* amorphous SiO₂ with a surface OH density of 4.1 nm⁻², N atom (in C4H12NSi; bonded to 2 C and Si; accepting an H bond from O) of the adsorbed product of the step O-H* + SiH2(NEt2)2 → O-SiH2(NEt2)* + HNEt2, coverage = 0.69/nm2: HSE06 ΔSCF on r²SCAN+rVV10 geometries (remark: its lab check passed, but had no case like this; one small patch, and a learned potential made the glass; the surface is metastable, as it has a lower form; the product may have lower forms) N 1s BE (vs. E_vac of the adsorbate-free surface, one-point calibration to experiment) 404.42 eV
* β-Si₃N₄ (0001) with surface densities of 6.0 nm⁻² for NH₂ and 6.0 nm⁻² for NH, surface N atom (bonded to 2 H and 2 Si; donating 2 H bonds to N; 1.4 Å below the adsorbate-free surface's top heavy atom) beside the adsorbed product of the step N-H* + WCl5 → N-WCl4* + HCl, coverage = 0.67/nm2: HSE06 ΔSCF on r²SCAN+rVV10 geometries (remark: its lab check passed, but had no case like this; the product may have lower forms) N 1s BE (vs. E_vac of the adsorbate-free surface, one-point calibration to experiment) 403.13 eV, binding energy offset of the nitrogen 1s photoemission peak from the substrate's own peak 2.69 eV
* AlN(0001) with 0.75 ML NH₂ and 0.25 ML NH₃ together capping every top Al atom, surface N atom (bonded to 2 H and Al; accepting 3 H bonds from N, donating 2 H bonds to N; level with the surface's top heavy atom; one of 9 alike): HSE06 ΔSCF on r²SCAN+rVV10 geometries (remark: its lab check passed, but had no case like this; the slab has an unscreened polarization field) N 1s BE (vs. E_vac, one-point calibration to experiment) 401.48 eV
* fully oxygen-covered TiN(111), with the O adatoms extending the N sublattice and a third of them carrying H, N atom (in C6H19N2Si, which has no bond to the surface; bonded to 2 C and Si) of reacted SiMe2(NMe2)2 (turned into C6H19N2Si (with H from the slab, with no bond to the surface)), coverage = 1.08/nm2: PBEsol ΔSCF on r²SCAN+rVV10 geometries (remark: its lab check passed, but had no case like this; an idealized termination; other products may be lower; the hole is probably overscreened in this small cell; a charge-transfer final state, so the main line may lie higher) N 1s binding energy (referenced to the Fermi level, calibrated to one measured line) 400.75 eV, binding energy offset of the nitrogen 1s photoemission peak from the substrate's own peak 3.32 eV
* (1̄11)-oriented monoclinic HfO₂ after surface hydroxylation (2.3 × 10¹⁴ terminal and 2.3 × 10¹⁴ bridging OH groups/cm²), N atom (in C12H30HfN3; bonded to 2 C and Hf, and to Hf of the surface; one of 2 alike) of the adsorbed product of the step O-H* + Hf(NEt2)4 → O-Hf(NEt2)3* + HNEt2, coverage = 0.76/nm2: HSE06 ΔSCF on r²SCAN+rVV10 geometries (remark: its lab check passed, but had no case like this; the product may have lower forms) N 1s BE (vs. E_vac of the adsorbate-free surface, one-point calibration to experiment) 402.97 eV
* bare (110)-oriented molybdenum surface, N atom (bonded to 2 C and Si, and to Mo of the surface; one of 2 alike) of intact adsorbed SiMe2(NMe2)2, coverage = 0.89/nm2: PBEsol ΔSCF on r²SCAN+rVV10 geometries (remark: its lab check passed, but had no case like this; at best metastable, as a reacted form is lower) N 1s binding energy (referenced to the Fermi level, calibrated to one measured line) 399.96 eV
* amorphous InGaZnO₄ with a surface OH density of 6.9 nm⁻², N atom (in C8H25N4Zr; bonded to H, 2 C and Zr) of reacted Zr(NMe2)4 (turned into C8H25N4Zr (with H from the slab, on Ga and O)), coverage = 0.86/nm2: PBEsol ΔSCF on r²SCAN+rVV10 geometries (remark: its lab check passed, but had no case like this; one small patch, and a learned potential made the glass; the surface is metastable, as it has a lower form; other products may be lower) N 1s BE (vs. E_vac of the adsorbate-free surface, one-point calibration to experiment) 404.84 eV
* (2×2)-O_fcc/Ir(111) at θ_O = 0.25, N atom (bonded to H, N and C; donating an H bond to O) of intact adsorbed benzotriazole, coverage = 0.98/nm2: PBEsol ΔSCF on r²SCAN+rVV10 geometries (remark: its lab check passed, but had no case like this) N 1s binding energy (referenced to the Fermi level, calibrated to one measured line) 400.47 eV
* bare (111)-oriented copper surface, N atom (in C6H15InN; bonded to 3 C, and to Cu of the surface) of reacted (3-dimethylaminopropyl)dimethylindium (split into C6H15InN (on Cu) and CH3 (on Cu)), coverage = 1.14/nm2: r²SCAN ΔSCF on r²SCAN+rVV10 geometries (remark: its lab check passed, but had no case like this; other products may be lower) N 1s binding energy (referenced to the Fermi level, calibrated to one measured line) 399.81 eV
* amorphous Al₂O₃ with a surface OH density of 7.2 nm⁻², N atom (in C8H25MoN4; bonded to 2 C and Mo; one of 2 alike) of reacted Mo(NMe2)4 (turned into C8H25MoN4 (with H from the slab, on O)), coverage = 0.90/nm2: HSE06 ΔSCF on r²SCAN+rVV10 geometries (remark: its lab check passed, but had no case like this; one small patch, and a learned potential made the glass; the surface is metastable, as it has a lower form; other products may be lower) N 1s BE (vs. E_vac of the adsorbate-free surface, one-point calibration to experiment) 403.98 eV
* bare (0001)-oriented ruthenium surface, N atom (in C2H6N; bonded to 2 C, and to 2 Ru of the surface; one of 2 alike) of the adsorbed product of the step Ti(NMe2)3* → Ti(NMe2)2* + NMe2* (earlier: Ti(NMe2)4 dissociates at its bond to NMe2), coverage = 0.99/nm2: r²SCAN ΔSCF on r²SCAN+rVV10 geometries (remark: its lab check passed, but had no case like this; the product may have lower forms) N 1s binding energy (referenced to the Fermi level, calibrated to one measured line) 398.49 eV
* bare NiAl(110), N atom (in N2; bonded to N) of reacted N2O (split into N2 (on Ni) and O (on Al and Ni)), coverage 1.08 per nm²: RPBE ΔSCF on r²SCAN+rVV10 geometries (remark: its lab check passed, but had no case like this; other products may be lower) N 1s binding energy (referenced to the Fermi level, calibrated to one measured line) 399.14 eV
* bare GaN(101̄0) surface, surface N atom (bonded to 3 Ga, and to Hf of the adsorbate; level with the adsorbate-free surface's top heavy atom) beside the adsorbed product of the step Hf(NMe2)4 → Hf(NMe2)3* + NMe2*, coverage = 1.01/nm2: PBEsol ΔSCF on r²SCAN+rVV10 geometries (remark: its lab check passed, but had no case like this; the product may have lower forms) N 1s BE (vs. E_vac of the adsorbate-free surface, one-point calibration to experiment) 401.75 eV, binding energy offset of the nitrogen 1s photoemission peak from the substrate's own peak -0.33 eV
* clean (010)-oriented NiSi surface (Pnma convention, b shorter than a and c), N atom (bonded to N, and to Si and Ni of the surface) of intact adsorbed N2O, coverage = 0.89/nm2: RPBE ΔSCF on r²SCAN+rVV10 geometries (remark: its lab check passed, but had no case like this; the thin slab distorts; the surface is metastable, as it has a lower form; at best metastable, as a reacted form is lower; a bond of the surface opens) N 1s binding energy (referenced to the Fermi level, calibrated to one measured line) 397.76 eV
* a-HfO₂-coated a-In₂O₃, added N atom (bonded to 1 H at 1.02 Å, 1 O at 1.40 Å and 2 In at 2.13 to 2.16 Å; 1.1 Å into the amorphous In2O3 from the interface) at an O vacancy with added NH (charge +2; 1.3 Å into the amorphous In2O3 from the interface) in a stack: PBEsol ΔSCF on HSE06 geometries (remark: atoms' shifts narrowly missed their lab check; one small model of the interface; includes a wider rearrangement of the stack) binding energy (BE) of nitrogen 1s electrons referred to the top of the valence band of amorphous In₂O₃, calibrated using one measured line 398.19 eV